We ran PBEsol ΔSCF on r2SCAN+rVV10 geometries on a surface O atom (bonded to 2 Zn, and to Zr of the adsorbate; 0.2 Å below the adsorbate-free surface's top heavy atom) beside the adsorbed product of the step O-ZrCl3* + H2O → O-ZrCl2(OH)* + HCl (earlier: ZrCl4 binds at O-H and loses Cl as HCl) on a-InGaZnO4 with OH coverage of 6.9 nm⁻² (adsorption density 0.86 nm⁻²) (remark: its lab check passed, but had no case like this; one small patch, and a learned potential made the glass; the surface is metastable, as it has a lower form; the product may have lower forms) and found that its O 1s BE (vs. E_vac of the adsorbate-free surface, one-point calibration to experiment) is 534.99 eV and its ΔBE(O 1s) vs. the substrate peak is 0.34 eV.